Calculated properties

monoclinic Ba₂Sr₂AsSbBr₂ (P2/m, No. 10) by HSE06 => unit cell dimension a 8.208 Å, lattice constant b 4.796 Å, unit-cell parameter c 8.299 Å, D_calc 4.329 g/cc, average distance from each atom to its closest neighbor 3.264 Å, conventional-cell β 108.8 °